Computed values

| compound | space group | system | functional | remark | result |
|---|---|---|---|---|---|
| α-cristobalite SiO2(101) slab bearing 4.9 single silanols (≡Si-OH) per square nanometer of surface | - | those unreacted O-H bonds that were held in place (4 per cell) around the step O-H* + SiMe3(OEt) → O-SiMe2(OEt)* + CH4, slab model with a cell area of 1.6 nm² | finite-field PBEsol | not checked against measurements; the product may have lower forms; each bond is taken as a local mode | total IR absorption intensity of these bonds' stretches in the step's product state (E-field along the surface normal) 24 km/mol |
| Pd adsorbed on free-standing monolayer 1T-PtS2 | - | - | HSE06 hybrid DFT | such sites, shapes and spins missed their lab check | perpendicular height of the Pd atom above the sheet's outermost atomic plane for q = 0 1.56 Å; net atomic charge of Pd from Bader analysis, charge state 0 0.17 e; net spin magnetic moment (q = -1) 1 Bohr magnetons; separation between the Pd atom and its closest neighbour, S, for q = -1 2.42 Å; perpendicular height of the Pd atom above the sheet's outermost atomic plane for q = -1 1.48 Å; net atomic charge of Pd from Bader analysis, charge state -1 0.12 e |
| 4H-SiC (P63mc) with a substitutional O concentration of 1.3×10²¹/cm³ (2.78% of Si lattice sites) | - | q = 0 dopants repeated periodically, hexagonal site bonded to 4 C, r2SCAN lattice constants of the undoped host, Cₛ site symmetry, spin-orbit omitted | LAK on r²SCAN geometries | not checked against measurements; another form is close in energy, and other methods may prefer it | doped-to-undoped conduction band velocity ratio at the filling level for one electron per dopant, corrected for supercell band folding 0.92; Bloch spectral weight of the unfolded CB where E_F would lie if each dopant donated one electron 80 %; O character of the CB (at E_F for 1 e⁻ per dopant) 2.2 %; replaced-atom character of the undoped conduction band at the energy corresponding to a filling of one electron per dopant 2.0 % |
| PdSi | Pnma | free-standing 0.57 nm diameter [010] nanowire, longitudinal transport at 300 K, one 6-atom Pd3Si3 unit per period | PBEsol + non-self-consistent spin-orbit coupling on rescaled r²SCAN geometries | not checked against measurements; very sensitive to the Fermi level | ballistic conductance G_b with E_F shifted by -0.2 eV 2.64 G₀; ballistic conductance G_b with E_F shifted by -0.1 eV 1.97 G₀; ballistic conductance G_b with E_F shifted by +0.1 eV 2.74 G₀; ballistic conductance G_b with E_F shifted by +0.2 eV 2.99 G₀ |
| thermal ALD of Co on Co(0001) from Co(iPr-amd)2, then H2O2 | - | doses: 10 Pa for 2 s then 100 Pa for 10 s, with 5 s purges, iPr-amd: N,N'-diisopropylacetamidinate | a mean-field microkinetic model on optB88-vdW//rev-vdW-DF2 (worse than guessing on published processes) | this model missed its lab check; the precursor already loosens a ligand as it lands; the model has no sink for the precursor's carbon, so any that stays limits growth; saturation is unsure, as dense layers rebuild the surface; no growth of Co, with solid C favoured; that may be false, as this functional puts deposition too far uphill | net Co growth per cycle at 100 °C 0.00 atoms/nm²; net Co growth per cycle at 200 °C 0.00 atoms/nm² |
| wurtzite-phase ZnO (0001) layer between two grounded Co (0001) contacts | - | 8 cation planes thick, hcp Co strained to fit the film, abrupt single-domain model | PBEsol with a finer k-mesh on r²SCAN+rVV10 geometries | the same calculation in r2SCAN+rVV10 missed its lab check; an electrode reconstructed; carriers spilled into the film in r2SCAN+rVV10, so barriers and fields reflect a pinned band edge, not the interface; includes any change in the interface's bonding | Φ_n(P away from electrode) − Φ_n(P toward electrode) -0.71 eV |
| monoclinic HfO2 | - | complex of a W dopant on a Hf site and an Al dopant on a Hf site, charge -1, spin 1, about C1 symmetry, nucleus: Hf with 7 O at 2.04 to 2.25 Å, 3.45 Å from the atom with the most spin | HSE06 hybrid DFT | - | atomic spin population (Voronoi partitioning) 0.005 electrons; d-orbital spin population in the atom's PAW sphere 0.005 electrons |
| indium zinc oxide (amorphous, 1 In per 3 Zn) | - | In atom (bonded to 5 O; to 6 O without the defect; 2.36 Å from the defect) at an O vacancy (charge +2; the missing O was bonded to 2 In and 2 Zn; nearest metals In at 2.4 Å, In at 2.5 Å, Zn at 2.5 Å, Zn at 2.9 Å and Zn at 2.9 Å) | HSE06 on r²SCAN geometries | such values missed their lab check, which had only other elements; a learned potential made the glass | ¹¹⁵In nuclear quadrupole coupling constant (C_Q) 158 MHz |